Q: What does r2SCAN, from the Fermi surface give for AuCd₂Zn (space group No. 225)?
A: The directionally averaged Drude plasma energy is 8.91 eV.

Q: What does DFT (r2SCAN) give for the (311) gamma-MgAgSb surface (remark: may be polar)?
A: The surface energy σ is 0.62 J m-2.

Task: estimate the r2SCAN, of the electrons alone, at long wavelengths result for LiVO₃ (space group No. 60).
Answer: birefringence 0.189 and optical index n 1.900

Task: estimate the DFT (r2SCAN) result for Be₂B₂O₅ (space group No. 5).
Answer: computed minimum direct band gap 8.21 eV

Q: What does Boltzmann equation in the hybrid HSE06 give for chalcopyrite AgFeSe₂ (temperature: 300)?
A: The average phonon linewidth as a percentage of frequency at 300 K from a BTE calculation at the HSE06 level is 4.46 % and the proportion of lattice thermal conductivity due to interband phonon tunnelling at 300 K (Boltzmann transport, HSE06) is 8.19 %.

Q: What does DFT (r2SCAN) give for PaCoSn (space group No. 216)?
A: The total magnetic moment per atom is 0.00 μB/atom.

Q: What does DFT (r2SCAN) give for Y₂InN₃ (space group No. 71)?
A: The ρ_calc is 6.61 g/cm3, the energy above the convex hull of competing phases is 72 meV per atom and the E_coh is 5.44 eV per atom.

Q: What does DFT (r2SCAN) give for Y4ScRu3 (space group P4/mmm)?
A: The heat of formation is -0.24 eV per atom.

Q: What does hybrid DFT (HSE06) give for CuAlS₂ (space group No. 122)?
A: The volume is 19.5 Å^3/atom.

Task: estimate the DFT (r2SCAN) result for BaPd2P2 (space group I4/mmm).
Answer: volume 19.0 Å^3/atom

Q: What does DFT (r2SCAN) give for CrRh₃O₆ (space group No. 148)?
A: The volume is 10.4 Å^3/atom.

Q: What does r2SCAN+rVV10 give for the (101) surface of Rb5PdO2Te (space group P4/mmm)?
A: The surface energy σ is 0.32 J m-2.

Task: estimate the hybrid DFT (HSE06) result for PbMg₂O₄ (space group No. 74).
Answer: computed minimum direct band gap 2.54 eV

Q: What does r2SCAN+rVV10 give for LaTe (space group No. 194)?
A: The ρ_calc is 6.40 g/cm3, the energy above the convex hull of competing phases is 84 meV per atom, the E_coh is 5.10 eV per atom and the electronic DOS g(EF) is 0.63 per eV per atom.
Experiment gives LaTe (cubic, Fm-3m) a density of 6.68 g/cm³ (theoretical density).

Task: estimate the DFT (r2SCAN) result for KMgAlP₂ (space group No. 10) (temperature: 300).
Answer: max. principal κL (300 K, BTE, r2SCAN) 8.46 W/(m·K), r2SCAN-BTE orientationally averaged lattice thermal conductivity at 300 K in the isotopically pure limit 5.96 W/(m·K), four-phonon scattering fraction for heat-carrying modes at 300 K from the Boltzmann transport equation with r2SCAN 9.9 %, r2SCAN BTE mean free path Λ50 at 50% thermal conductivity accumulation at 300 K 28.9 nm, lattice thermal conductivity along the a axis at 300 K from the Boltzmann transport equation with r2SCAN 6.49 W/(m·K) and lattice contribution to the thermal conductivity along b at 300 K (Boltzmann transport, r2SCAN meta-GGA) 8.46 W/(m·K)

Task: estimate the Boltzmann equation in PET-MAD, on a structure that the potential relaxed and DFT didn't result for Tl₂Ag₄La₂ThTe₈ (space group No. 12) (temperature: 300).
Answer: proportion of lattice thermal conductivity due to interband phonon tunnelling at 300 K (Boltzmann transport, machine-learned interatomic potential) 32.95 %, four-phonon scattering fraction for heat-carrying phonons at 300 K (BTE, MLIP) 25.7 %, cutoff MFP giving half of the total lattice thermal conductivity at 300 K by the BTE with a machine-learned force field 3.6 nm, κ_lat (a axis, 300 K, MLIP-BTE) 0.19 W/(m·K), MLIP-BTE κl ∥ b at 300 K 0.53 W/(m·K) and phonon thermal conductivity along the c axis at 300 K from the BTE with an ML potential 0.30 W/(m·K)